MnSr2O3 (Immm) by PBEsol → theoretical energy gap 0.00 eV
WYF6 (Fm-3m) by HSE06 → theoretical energy gap 0.00 eV
FeLa3Sb (P4mm) by optB88-vdW → theoretical energy gap 0.00 eV
AgMgRbTe2 (I-4m2), -1% uniaxial strain parallel to [001] by DD-r2SCANH → theoretical energy gap 2.98 eV
caesium tellurate (Cs2TeO4) (I4/mmm) by r2SCAN0 → theoretical energy gap 3.66 eV
RuRh3Ga4 (P4/mmm) by HSE12 → theoretical energy gap 0.00 eV
LuAlBr5Cl (P1) by HSE06+D3 → theoretical energy gap 4.91 eV
NaPS2 (C2/c), lattice parameters set to NaAsS2 values by DSH → theoretical energy gap 2.05 eV